{"compound": "(112)-oriented Nb₂Co surface", "space_group": "I4/mcm", "system": "no spin", "method": "r²SCAN", "work function Φ [eV]": 4.09}
{"compound": "Sr₄Se₃", "space_group": "R3̄m", "method": "r2SCAN+rVV10", "a-axis plasma energy ħω_p [eV]": 1.29, "plasma frequency for light polarized along b [eV]": 1.29, "plasma frequency ωp along c [eV]": 0.51, "plasma frequency maximized over polarization directions [eV]": 1.29}
{"compound": "Sm2CdSb4", "space_group": "P-4m2", "system": "(113) surface", "method": "r²SCAN", "surface formation energy [J/m2]": 0.70}
{"compound": "(101)-oriented ZnNi₄O₅ surface", "space_group": "C2/m", "method": "r2SCAN+U", "surface formation energy [J/m2]": 1.07}
{"compound": "In₄SnSe₄", "space_group": "Pa3̄", "method": "r²SCAN", "shear modulus G [GPa]": 16, "elastic modulus (E) [GPa]": 40}
{"compound": "Ag₂CuFeO₄", "space_group": "P2/m", "method": "r2SCAN+U", "theoretical band-gap energy [eV]": 0.40}
{"compound": "YScSe₃", "space_group": "Cmcm", "method": "strained cells' levels (r2SCAN, without spin-orbit coupling)", "conduction-band deformation potential [eV]": 2.9}
{"compound": "BaCu₂O₂", "space_group": "I4₁/amd", "system": "temperature: 150", "method": "Boltzmann equation in the hybrid HSE06", "average lattice thermal conductivity at 150 K from the Boltzmann transport equation (HSE06) [W/mK]": 4.91, "lowest directional lattice thermal conductivity at 150 K from the Boltzmann transport equation with HSE06 [W/mK]": 3.59, "ratio of κL along the most conductive direction to that along the least conductive at 150 K (Boltzmann transport, HSE06)": 1.55, "average phonon linewidth-to-frequency ratio at 150 K from the Boltzmann transport equation with HSE06 [%]": 2.09, "coherence fraction κC/κL at 150 K (HSE06, BTE) [%]": 4.84}
{"compound": "(221)-oriented HfCrB₄ surface", "space_group": "Cmmm", "method": "GGA-PBEsol", "surface formation energy [J/m2]": 2.72}
{"compound": "Cd₂Ge₂AsP₃", "space_group": "C2", "method": "r²SCAN", "theoretical density [g/cc]": 4.83, "decomposition energy ΔEd (compound minus competing phases) [meV per atom]": 2, "cohesive energy [eV per atom]": 3.03}
{"compound": "Sr₄Nb₅O₁₅", "space_group": "C2/m", "method": "r²SCAN", "current spin polarisation (positive for majority spin) [%]": 0.00, "smallest principal plasma frequency [eV]": 3.59, "plasma frequency maximized over polarization directions [eV]": 3.73, "resistivity–mean free path product [10⁻¹⁶ Ω m²]": 21.7, "best-axis ρλ product [10⁻¹⁶ Ω m²]": 20.8, "ρ × λ (worst-case axis) [10⁻¹⁶ Ω m²]": 22.7}
{"compound": "InGeSe₃", "space_group": "P3̄1m", "method": "HSE06 with spin-orbit coupling where it matters, averaged at 300 K, over all directions", "avg. mh* at the HSE06 level [m₀]": 0.84}